crystal & symmetry & case & method & result \\
\hline
(GdxY1−x)2Ti2O7 (x = 0.625) & Fd-3m, cubic & randomly mixed alloy & r2SCAN & average nearest-neighbor distance d(Gd–O) 2.43 Å; average nearest-neighbor distance d(Y–O) 2.41 Å \\
Mo0.5Ge0.5O2 & P42/mnm & random alloy & r2SCAN+U & average nearest-neighbor distance d(Mo–O) 2.02 Å; average nearest-neighbor distance d(Ge–O) 1.92 Å \\
ZrxHf1−xGe2 (x = 0.25) & Cmcm, orthorhombic & randomly mixed alloy & r2SCAN & average nearest-neighbor distance d(Zr–Ge) 2.89 Å; average nearest-neighbor distance d(Hf–Ge) 2.88 Å \\
AlxRu1−xAs (x = 0.933) & F-43m, cubic & randomly mixed alloy & r2SCAN & average nearest-neighbor distance d(Al–As) 2.46 Å; average nearest-neighbor distance d(Ru–As) 2.38 Å \\